According to HSE06, a defect pair of N at the O position and Zn at the Ga position in β-gallium sesquioxide (charge +3, spin 1/2, on the Ga site with 4 O at a mean 1.84 Å and the O site with 3 Ga at a mean 1.91 Å, about Cs symmetry, nucleus: N with 2 O at 1.36 Å, part of the defect and with the most spin) has an atomic p spin population ρ_p (PAW sphere) of 0.483 electrons.
According to HSE06, Mn at the Hf position in ordered Hf0.5Zr0.5O2 (Pc, No. 7) (polar orthorhombic phase, Hf and Zr in alternate (001) planes, charge -1, spin 2, about C1 symmetry, nucleus: O with 1 Hf at 2.04 Å and 2 Zr at 2.04 to 2.14 Å, 2.71 Å from the atom with the most spin) has an atomic p spin population ρ_p (PAW sphere) of 0.008 electrons.
According to HSE06, Mn at the Mg position in MgO (magnesium monoxide) (charge +1, spin 2, about D4h symmetry, nucleus: O with 5 Mg at 2.08 to 2.10 Å and 1 Mn at 2.16 Å, 2.16 Å from the atom with the most spin, mean of 2 alike) has an atomic p spin population ρ_p (PAW sphere) of 0.060 electrons.
According to HSE06, a defect pair of Al at the B position and antisite N on the B sublattice in h-boron nitride (P63/mmc, No. 194) (at the measured lattice, charge +1, spin 1/2, about C1 symmetry, nucleus: N with 3 B at 1.42 to 1.45 Å, 2.89 Å from the atom with the most spin) has an atomic p spin population ρ_p (PAW sphere) of 0.021 electrons.
According to HSE06, Zr on La's site next to interstitial O in hexagonal La2O3 (P-3m1) (charge +2, spin 1/2, about C1 symmetry, nucleus: O with 1 O at 1.33 Å and 4 La at 2.60 to 2.82 Å, 1.33 Å from the atom with the most spin) has an atomic p spin population ρ_p (PAW sphere) of 0.282 electrons.
At the HSE06 level, Hf on Al's site next to a vacancy of O in α-Al2O3 (R-3c) (charge -1, spin 1, about C1 symmetry, nucleus: O with 4 Al at 1.82 to 2.07 Å, 3.05 Å from the atom with the most spin) (remark: the ground state is unsure) shows an atomic p spin population ρ_p (PAW sphere) of 0.033 electrons.
At the HSE06 level, Si on Hf's site next to interstitial Li in monoclinic HfO2 (P21/c) (charge 0, spin 1/2, about C1 symmetry, nucleus: O with 1 Li at 1.90 Å and 3 Hf at 2.12 to 2.21 Å, 2.73 Å from the atom with the most spin) (remark: this charge is never the stable one) shows an atomic p spin population ρ_p (PAW sphere) of 0.019 electrons.
According to HSE06, a defect pair of B at the Si position and S at the O position in alpha-quartz silicon(IV) oxide (charge 0, spin 1/2, about C1 symmetry, nucleus: O with 2 Si at 1.61 Å, 3.02 Å from the atom with the most spin) has an atomic p spin population ρ_p (PAW sphere) of 0.009 electrons.
At the HSE06 level, Zn on Al's site next to a vacancy of N in wurtzite AlN (P63mc) (charge +1, spin 1/2, about Cs symmetry, nucleus: N with 4 Al at 1.85 to 1.91 Å, 1.85 Å from the atom with the most spin, mean of 2 alike) shows an atomic p spin population ρ_p (PAW sphere) of 0.018 electrons.
According to HSE06, a defect pair of Ti at the Zr position and Y at the Zr position in monoclinic zirconium(IV) oxide (charge 0, spin 1/2, about C1 symmetry, nucleus: O with 1 Ti at 1.86 Å, 1 Zr at 2.14 Å and 1 Y at 2.47 Å, 2.33 Å from the atom with the most spin) (remark: a lower, rearranged state exists) has an atomic p spin population ρ_p (PAW sphere) of 0.184 electrons.
At the HSE06 level, Ge on Y's site next to interstitial H in cubic Y2O3 (Ia-3) (charge +1, spin 1/2, on the Y site with 6 O at a mean 2.28 Å, about C1 symmetry, nucleus: O with 1 Ge at 1.81 Å and 3 Y at 2.33 to 2.53 Å, 1.81 Å from the atom with the most spin) (remark: this charge is never the stable one) shows an atomic p spin population ρ_p (PAW sphere) of 0.052 electrons.
According to HSE06, Bi at the In position in bixbyite diindium trioxide (Ia-3, No. 206) (charge +1, spin 1/2, on the In site with 6 O at a mean 2.19 Å, about C2 symmetry, nucleus: O with 1 Bi at 2.17 Å and 3 In at 2.21 to 2.26 Å, 2.17 Å from the atom with the most spin, mean of 2 alike) has an atomic p spin population ρ_p (PAW sphere) of 0.118 electrons.
According to HSE06, Cr at the Sn position in rutile tin(IV) oxide (charge 0, spin 1, about D2h symmetry, nucleus: O with 1 Cr at 1.93 Å and 2 Sn at 2.11 Å, 1.93 Å from the atom with the most spin, mean of 2 alike) has an atomic p spin population ρ_p (PAW sphere) of -0.049 electrons.
According to HSE06, a defect pair of Ag at the Zn position and S at the O position in ZnO (zinc monoxide) (charge 0, spin 1/2, about C3v symmetry, nucleus: O with 4 Zn at 1.96 to 1.98 Å, 5.41 Å from the atom with the most spin, mean of 3 alike) has an atomic p spin population ρ_p (PAW sphere) of 0.012 electrons.
At the HSE06 level, F on O's site next to Mg on Ti's site in anatase TiO2 (I41/amd) (charge 0, spin 1/2, about C2v symmetry, nucleus: O with 2 Ti at 2.07 Å and 1 Mg at 2.17 Å, with the most spin) (remark: this charge is never the stable one) shows an atomic p spin population ρ_p (PAW sphere) of 0.708 electrons.
According to HSE06, a defect pair of Al at the Si position and antisite Si on the Hf sublattice in hafnon (hafnium(IV) silicate) (charge 0, spin 1/2, about C1 symmetry, nucleus: O with 2 Si at 1.64 to 1.93 Å and 1 Hf at 2.19 Å, 2.48 Å from the atom with the most spin) (remark: a lower, rearranged state exists) has an atomic p spin population ρ_p (PAW sphere) of 0.012 electrons.